First-principles data

Task: estimate the PBEsol result for ScZnInO₄ [R3m].
Answer: formation energy -2.25 eV/atom

Q: What does PBEsol give for AgInS₂ (silver indium disulfide) [I4/mcm]?
A: The formation energy is -0.22 eV/atom.

When ZrSiO4 (zircon, I41/amd) is measured, the formation enthalpy is -2023.8 kJ/mol (298 K).
Task: estimate the revPBE result for ZrSiO4 [Cmmm] (remark: doubtful: it includes the strain energy of another functional's geometry).
Answer: formation energy -2.64 eV/atom

Q: What does PBE give for Ba₃TaZr₂O₉ [P4/mmm]?
A: The formation energy is -3.14 eV/atom.

Task: estimate the PBE result for CuZnO₂ [C2/m].
Answer: formation energy -0.80 eV/atom

Task: estimate the PBEsol result for stannite copper magnesium tin selenide.
Answer: formation energy -0.49 eV/atom

Q: What does optB88-vdW give for ordered Sr₂.₅Ca₀.₅Sn₀.₅Ge₀.₅O [Amm2]?
A: The formation energy is -1.82 eV/atom.

Task: estimate the SevenNet-l3i5 (machine-learned potential) result for In₂AuSb₃ [P3̄m1].
Answer: formation energy -0.05 eV/atom

Q: What does TPSS give for Ba2BiNbO6 [I4/m] (remark: doubtful: it includes the strain energy of another functional's geometry)?
A: The formation energy is -2.54 eV/atom.

As measured, TiTe2 (P-3m1) has a formation enthalpy of -50.9 kcal/mol.
Q: What does PBE+D3(BJ) give for 1T-titanium(IV) telluride?
A: The formation energy is -0.70 eV/atom.

Task: estimate the PBEsol result for ordered Sc₀.₈In₀.₂N [R3̄m].
Answer: formation energy -1.60 eV/atom

Task: estimate the PET-OMAD-S (machine-learned potential) result for ordered Ta₀.₄Nb₀.₆P [R3̄m].
Answer: formation energy -0.63 eV/atom